Simulation summary

beta-Ga2O3 (C2/m), S on O's site next to Zn on Ga's site, charge 0, spin 1/2, on the Ga site with 4 O at a mean 1.84 Å and the O site with 3 Ga at a mean 1.91 Å, about Cs symmetry, nucleus: Ga with 4 O at 1.83 to 1.88 Å, 3.21 Å from the atom with the most spin, mean of 2 alike / r2SCAN on HSE06 geometries (remark: this charge is never the stable one) / e²qQ/h for ⁶⁹Ga: 16.8 MHz / net spin within the atom's Voronoi cell: 0.000 electrons
hexagonal GaN, substitutional Mn on the Ga site adjacent to an interstitial Be atom, charge +1, spin 5/2, about Cs symmetry, nucleus: Ga with 4 N at 1.91 to 2.00 Å and 1 Be at 2.61 Å, 3.49 Å from the atom with the most spin, mean of 2 alike / PBEsol on HSE06 geometries / e²qQ/h for ⁶⁹Ga: 20.8 MHz / net spin within the atom's Voronoi cell: 0.009 electrons